* Cd2Zn2S3Te (space group R3m): PBEsol (remark: without LO-TO splitting) maximum zone-center phonon frequency (no LO-TO splitting) 325 1/cm
* NaSnH (space group Ama2, No. 40): r2SCAN (remark: without LO-TO splitting) maximum zone-center phonon frequency (no LO-TO splitting) 1416 1/cm
* magnesium tellurite molybdate (space group P312, No. 149), in the MgMnTeO6 lattice: PBEsol (remark: without LO-TO splitting) maximum zone-center phonon frequency (no LO-TO splitting) 764 1/cm
* Ge3Sn6C (space group R3m, No. 160), at p = 3 GPa: PBEsol (remark: without LO-TO splitting) maximum zone-center phonon frequency (no LO-TO splitting) 536 1/cm
* Mo3B4 (space group Immm, No. 71), in the Ta3B4 lattice: r2SCAN (remark: without LO-TO splitting) maximum zone-center phonon frequency (no LO-TO splitting) 712 1/cm
* CaAu2SiSTe3 (space group Cm): PBEsol (remark: without LO-TO splitting) maximum zone-center phonon frequency (no LO-TO splitting) 466 1/cm
* nickel metasilicate (space group R-3, No. 148), [0001] axis strained uniaxially by -2.25%: PBEsol (remark: without LO-TO splitting) maximum zone-center phonon frequency (no LO-TO splitting) 765 1/cm
* LaPtSb (space group F-43m, No. 216): PBEsol (remark: without LO-TO splitting) maximum zone-center phonon frequency (no LO-TO splitting) 155 1/cm
* SrAu2SiSSe3 (space group P1, No. 1), in the SrAg2SiSSe3 lattice: r2SCAN (remark: without LO-TO splitting) maximum zone-center phonon frequency (no LO-TO splitting) 481 1/cm
* Hg4Se3S (space group Amm2, No. 38), at p = 3 GPa: Stillinger-Weber (force field) (remark: without LO-TO splitting) maximum zone-center phonon frequency (no LO-TO splitting) 360 1/cm
* CuSn2 (space group Pnnm, No. 58), in the AuSn2 lattice: PBEsol (remark: without LO-TO splitting) maximum zone-center phonon frequency (no LO-TO splitting) 164 1/cm
* IrCu (space group R-3m, No. 166): PBEsol (remark: without LO-TO splitting) maximum zone-center phonon frequency (no LO-TO splitting) 265 1/cm
* TaRh4Al5 (space group P4/mmm, No. 123): PBEsol (remark: without LO-TO splitting) maximum zone-center phonon frequency (no LO-TO splitting) 404 1/cm
* La2AgAu (space group R-3m, No. 166): WC (remark: without LO-TO splitting) maximum zone-center phonon frequency (no LO-TO splitting) 124 1/cm
* HfNiRhIn (space group F-43m, No. 216), in the HfRuRhIn lattice: r2SCAN (remark: without LO-TO splitting) maximum zone-center phonon frequency (no LO-TO splitting) 169 1/cm
* LaPtIn3 (space group I4mm, No. 107), under biaxial strain of +2% in the (001) plane, other dimensions fixed: PET-OMAD-S (machine-learned potential) (remark: doubtful: it relaxed to a cell whose proportions differ from the given one's by over 8%; without LO-TO splitting) maximum zone-center phonon frequency (no LO-TO splitting) 176 1/cm
* Y2In (space group P63/mmc, No. 194), under uniaxial strain of +2.4% in the [1-100] direction, other dimensions fixed: r2SCAN (remark: without LO-TO splitting) maximum zone-center phonon frequency (no LO-TO splitting) 161 1/cm
* GeSiC2 (space group P-6m2, No. 187): rev-vdW-DF2 (remark: without LO-TO splitting) maximum zone-center phonon frequency (no LO-TO splitting) 910 1/cm
* BaCu2As2 (space group P4/nmm, No. 129): r2SCAN (remark: without LO-TO splitting) maximum zone-center phonon frequency (no LO-TO splitting) 188 1/cm
* MoSi2-type Au2Al, -0.5% equibiaxial strain in (001): HSE06 (remark: without LO-TO splitting) maximum zone-center phonon frequency (no LO-TO splitting) 198 1/cm
* CaYCu4 (space group F-43m, No. 216): PBEsol (remark: without LO-TO splitting) maximum zone-center phonon frequency (no LO-TO splitting) 216 1/cm
* InSn (space group P4/mmm, No. 123), at p = 1 GPa: HSE06 (remark: without LO-TO splitting) maximum zone-center phonon frequency (no LO-TO splitting) 86 1/cm
* Be2CuAlTe4 (space group I-42m), at 1.5 GPa: HISS (remark: without LO-TO splitting) maximum zone-center phonon frequency (no LO-TO splitting) 498 1/cm
* Sr2SBr2 (space group R-3m, No. 166): vdW-DF-cx (remark: without LO-TO splitting) maximum zone-center phonon frequency (no LO-TO splitting) 232 1/cm
* In5P2AsBi2 (space group R3m, No. 160): r2SCAN (remark: without LO-TO splitting) maximum zone-center phonon frequency (no LO-TO splitting) 311 1/cm
* HfIn2Ga (space group I-4m2, No. 119), in the HfIn2Al lattice: PBEsol (remark: without LO-TO splitting) maximum zone-center phonon frequency (no LO-TO splitting) 174 1/cm
* NbTa3 (space group Immm, No. 71), at p = 8 GPa: BLYP (remark: without LO-TO splitting) maximum zone-center phonon frequency (no LO-TO splitting) 186 1/cm
* TlInMo2O8 (space group P-3m1, No. 164): LDA (remark: without LO-TO splitting) maximum zone-center phonon frequency (no LO-TO splitting) 990 1/cm
* CdSb2 (space group I4122, No. 98): LDA (remark: without LO-TO splitting) maximum zone-center phonon frequency (no LO-TO splitting) 177 1/cm
* MnAl2 (space group P6/mmm, No. 191): PBEsol (remark: not the ground state; without LO-TO splitting) maximum zone-center phonon frequency (no LO-TO splitting) 459 1/cm
* LaNi2Si2 (space group I4/mmm, No. 139): PET-OMAD-S (machine-learned potential) (remark: without LO-TO splitting) maximum zone-center phonon frequency (no LO-TO splitting) 334 1/cm
* InGaAl4P2Bi4 (space group Cm, No. 8): PET-OMat-S (machine-learned potential) (remark: without LO-TO splitting) maximum zone-center phonon frequency (no LO-TO splitting) 405 1/cm